DFT results

Q: What does RPBE ΔSCF on r2SCAN+rVV10 geometries give for a surface Mo atom (bonded to H, O and 10 Mo; 1.2 Å below the adsorbate-free surface's top heavy atom) beside reacted HexSH (split into C6H13S (on Mo) and H (on Mo)) on O(2×1)/Mo(110) with threefold-hollow adsorption at θ_O = 0.5 (adsorbed at a surface density of 0.89 × 10¹⁴ per cm²) (remark: its lab check passed, but had no case like this; other products may be lower)?
A: The core-level Mo 3d5/2 binding energy (from the Fermi level, calibrated to one measured line) is 228.02 eV and the core-level Mo 3d5/2 binding-energy shift (relative to the substrate's own line) is 0.12 eV.